First-principles data

| Crystal | Symmetry | System | Method | Work function [eV] |
|---|---|---|---|---|
| Cu4HoIn | F-43m | (1 0 0) face, Ho termination above 2 Cu | r²SCAN | 3.04 |
| EuSn | Cmcm | (0 0 1) face, EuSn termination above EuSn | r²SCAN | 3.40 |